Simulation summary

r²SCAN gives Cl at the Σ = 5 (310)[001] symmetric tilt grain boundary in bcc W (occupying W lattice sites, 6.3 solutes per nm²) (remark: the solute changed the boundary's structure) a nearest-neighbour Cl–W spacing (minimum) of 2.42 Å, a q_Bader(Cl solute) of -0.77 e and a segregation-induced normal expansion of the grain boundary, relative to the undecorated boundary of 0.15 Å.